First-principles data

Within PBEsol, AlNb2V3 (space group P4/mmm) is found to have a B0 of 170 GPa.